Calculated properties

According to DFT (r2SCAN), a Zn atom (bonded to 4 O; 2.80 Å from the defect) at interstitial H (charge -1; as H on metal; nearest metals Zn at 1.6 Å, Zn at 1.7 Å, Zn at 2.8 Å, Zn at 3.1 Å and Zn at 3.2 Å) in amorphous Ga-Zn oxide (Ga:Zn = 1:5) (remark: not checked against measurements; a learned potential made the glass; usually not the lowest form at this charge; includes a lasting rearrangement of the glass; without the cell's charged background, about 0.2 eV higher per unit of positive charge; with the core hole its sign may differ) has an initial-state ΔBE(Zn 1s) vs. the Zn mean in the defect-free film of -0.20 eV and a defect-induced initial-state shift in the Zn 1s binding energy of the same atom of 0.23 eV.